DFT results

[r2SCAN+rVV10] hydrogenated amorphous silicon carbonitride (SiCN:H) with 39% H (modelled as Si36N22C28H54), reaction Si-CH3 + H2O → Si-OH + CH4 of one molecule with one Si-CH3 bond, at one 1.87 Å bond picked as typical, with the attacked Si bonded to 2 N and 2 C, and the leaving C to 3 H and 1 Si at angles of 110°, 111° and 113° to the bond, with the molecule beside it, before it reacts (remark: the glass is a bond-switching model): Bader charge on Si at the site of attack = 2.94 e, QTAIM charge of the leaving C atom = -0.77 e, q_Bader(O of the molecule) = -1.28 e, Bader charge on the transferred H atom = 0.62 e
[r2SCAN+rVV10] methylated silica glass (SiCOH) with three Si atoms for every two methyl groups (simulation cell Si27C18O45H54), reaction Si-CH3 + H2 → Si-H + CH4 of one molecule with one Si-CH3 bond, TS for breaking one 1.84 Å Si-C bond singled out for low TS energy, attacked Si center bearing 3 O and 1 C, outgoing C attached to 3 H and 1 Si with its other bonds 110°, 111° and 112° from the one that breaks (remark: the glass is a bond-switching model; other bonds change too): Bader charge on Si at the site of attack = 3.19 e, QTAIM charge of the leaving C atom = -0.55 e, Bader charge q of the attacking H from the incoming molecule = -0.51 e, Bader charge on the transferred H atom = 0.12 e